Simulation summary

HSE06-D3(BJ)//r2SCAN+rVV10 with a ωB97M-V cluster correction run on chlorine-covered α-cristobalite SiO2(101) at 4.9 Cl atoms/nm², etch step (*O)3SiCl + HF(g) + NH3(g) → (*O)2SiClF + *OH + NH3(g) (HF breaking the Si-O back bond, with NH3 as the proton's relay), 1.63 nm² cell (remark: r2SCAN+rVV10 missed its lab check on barriers) finished: activation barrier (from the adsorbed state) = 0.73 eV, transition-state energy (relative to the separated reactants) = -0.14 eV, reverse barrier (from the adsorbed products) = 0.26 eV
r2SCAN+rVV10 run on Ge(111), with one H on each top Ge atom, etch step (*Ge)2GeCl2 + Cl(g) → (*Ge)GeCl3 + *Ge• (Cl• breaking the Ge-Ge back bond; once the site has reacted with 1 HCl), 1.25 nm² cell (remark: this method missed its lab check on barriers; a barrierless path may exist; its electronic state is in doubt; semilocal DFT tends to lower or remove radicals' barriers) finished: activation barrier (from the start of the path) = 0.02 eV, reverse barrier = 0.06 eV, overall barrier (largest rise from any state to a later one) = 0.02 eV